Calculated properties

With r²SCAN+rVV10, we obtain for Sc4Sb2O (space group No. 139) a formation enthalpy of -1.60 eV per atom.
Calculations on the (132) Cd4BeTe5 surface (space group No. 82) with HSE06, as a correction to r²SCAN+rVV10 yield an IP_HSE06 of 5.73 eV and an EA (HSE06, most stable surface) of 3.75 eV.